[MACE-MPA-0 (machine-learned potential)] HfO8SiSn2 (C2): formation enthalpy = -2.32 eV/atom
[r²SCAN] As2CrKS7 (C2) (remark: doubtful: it includes the strain energy of another functional's geometry): formation enthalpy = -0.52 eV/atom
[PET-MAD-S 1.6+D3(BJ) (machine-learned potential)] SnF4 (I4/mmm): formation enthalpy = -2.65 eV/atom [measured: formation enthalpy = -1188 kJ/mol (298.15 K)]
[DFT-LDA] L10 PtZn (remark: doubtful: it includes the strain energy of another functional's geometry): formation enthalpy = -0.52 eV/atom
[GGA-PBEsol] CSi2 (Imma): formation enthalpy = 0.38 eV/atom
[GGA-PBE] Br2ClSc (Pm) (remark: doubtful: it relaxed to a cell whose proportions differ from the given one's by over 8%): formation enthalpy = -1.87 eV/atom
[SevenNet-l3i5+D3(BJ) (machine-learned potential)] AlInO3 (Imma): formation enthalpy = -2.30 eV/atom
[GGA-PBE] ordered Hf0.5Ti0.5Si (P21/m): formation enthalpy = -0.77 eV/atom
[PET-OMat-S (machine-learned potential)] B33 NiTi (Cmcm): formation enthalpy = -0.40 eV/atom [measured: NiTi (phase not stated): formation enthalpy = -66.53 kJ/mol (298 K)]
[GGA-PBEsol] Mg3CdHgSSe4 (Pm): formation enthalpy = -0.90 eV/atom
[r²SCAN] SnGe7Si4 (P3m1): formation enthalpy = 0.07 eV/atom
[PET-OMAD-S (machine-learned potential)] ordered GeTe0.625Se0.375, 2D slab: formation enthalpy = -0.06 eV/atom
[r²SCAN] ordered Si0.5Ge2.5C2 (Cm) (remark: doubtful: it includes the strain energy of another functional's geometry): formation enthalpy = 0.81 eV/atom
[MACE-MPA-0 (machine-learned potential)] CGe3Pb3Sn (Amm2): formation enthalpy = 0.53 eV/atom
[PET-OMAD-S+D3(BJ) (machine-learned potential)] Hf2SSe5Zr (Cm): formation enthalpy = -1.38 eV/atom
[rev-vdW-DF2] WMoS2Se2 (Pm): formation enthalpy = -0.81 eV/atom
[r2SCAN+D3(BJ)] Hf2Sn2S3Te5 (Pm): formation enthalpy = -0.74 eV/atom
[PBE+D4] Bi3Se4 (R-3m), 2D slab, 1-layer (remark: doubtful: it includes the strain energy of another functional's geometry): formation enthalpy = -0.28 eV/atom
[DFT-LDA] Pt2SSeTe2 (P3m1): formation enthalpy = -0.35 eV/atom
[revPBE] As2CrI2Mo, 2D slab (remark: doubtful: it includes the strain energy of another functional's geometry): formation enthalpy = 0.07 eV/atom
[DFT-LDA] Mo4S5SeTe2 (Cm), 2D slab, 1-layer: formation enthalpy = -0.75 eV/atom
[PBE+D3(BJ)] Hf2S5Se3Zr2 (Cm): formation enthalpy = -1.55 eV/atom
[PBE+D3(BJ)] CSeW (Pmn21), 2D slab, 1-layer: formation enthalpy = 0.56 eV/atom
[r2SCAN+D4] ordered Sb2Se1.5S1.5 (C2/m) (remark: doubtful: it includes the strain energy of another functional's geometry): formation enthalpy = -0.27 eV/atom
[RPBE] AlInSe3 (R32) (remark: doubtful: it includes the strain energy of another functional's geometry): formation enthalpy = -0.51 eV/atom
[GGA-PBEsol] Al2MnMo3 (P4mm): formation enthalpy = -0.15 eV/atom
[PBE+D3(BJ)] ordered WS1.5Te0.5 (Pmn21): formation enthalpy = -0.72 eV/atom
[GGA-PBE] PbSeSn4Te4 (I4/mmm) (remark: doubtful: it includes the strain energy of another functional's geometry): formation enthalpy = -0.33 eV/atom
[DFT-LDA] GaInSTe (Pmn21): formation enthalpy = -0.43 eV/atom
[PET-MAD-S 1.6 (machine-learned potential)] Ag2As2Ba (I4/mmm): formation enthalpy = -0.60 eV/atom
[r2SCAN+D3(BJ)] ordered GaTe0.5Se0.5 (Cm): formation enthalpy = -0.53 eV/atom
[GGA-PBE] C2SiZr (P3m1): formation enthalpy = -0.09 eV/atom